Task: estimate the r2SCAN+rVV10 result for the reaction Ta-O + H2O → Ta-OH + H-O of one molecule with one Ta-O bond in amorphous phase of Ta2O5 (single typical site, bond length 1.81 Å, target Ta coordination: 5 O, leaving O coordination: 2 Ta, bond angle at O: 141°, evaluated for the reaction product) (remark: a learned potential made the glass; the attacked bond doesn't fully break).
Answer: interatomic distance from the attacked Ta center to the leaving-group O 2.02 Å, r(Ta_attacked–O_molecule) 1.87 Å, O(molecule)–H(transferred) distance 3.42 Å and leaving O–transferred H separation 0.97 Å